First-principles data

Task: estimate the HSE06+D3(BJ) result for NbS$_{4}$Se$_{2}$Sn$_{2}$ (C2/m).
Answer: theoretical band gap 0.00 eV

Q: What does HSE12s give for a (001) slab of C$_{3}$MoTi$_{3}$ (Cmcm) (thickness t = 6.4 Å)?
A: The theoretical band gap is 0.00 eV.

Task: estimate the optPBE-vdW result for Mg2Nb2O7 (C2/m).
Answer: theoretical band gap 3.59 eV

Q: What does DFT (LDA) give for a (001) slab of Au$_{6}$Hf$_{2}$Ru (C2/m) (thickness t = 18.5 Å)?
A: The theoretical band gap is 0.00 eV.

Task: estimate the HSE12s result for a (010) slab of orthorhombic BeN$_{2}$Si (Pna2$_{1}$) (thickness t = 11.5 Å).
Answer: theoretical band gap 4.90 eV

Task: estimate the DFT (LDA) result for the (010) surface of In4GaTe3Se2 (R3m) (4.2 Å film).
Answer: theoretical band gap 0.00 eV

Task: estimate the DFT-HSE06 result for Mg2Cd2TeS3 (Cm).
Answer: theoretical band gap 2.08 eV

Task: estimate the BEEF-vdW result for a (110) slab of Ag$_{2}$Ba$_{3}$Zn$_{4}$ (C2/m) (thickness t = 8.6 Å).
Answer: theoretical band gap 0.00 eV

Q: What does DFT-r2SCAN give for a (010) slab of IrSi$_{2}$Y$_{2}$ (C2/m) (thickness t = 4.2 Å)?
A: The theoretical band gap is 0.00 eV.

Q: What does SCAN+rVV10 give for Ba$_{4}$CaO$_{6}$Sr (C2/m)?
A: The theoretical band gap is 2.43 eV.

Q: What does BEEF-vdW give for a (10-10) slab of IrPdRh (P-3m1) (thickness t = 4.7 Å)?
A: The theoretical band gap is 0.00 eV.

Task: estimate the SG4 result for MgPd$_{4}$Sn$_{2}$Y (R-3m).
Answer: theoretical band gap 0.00 eV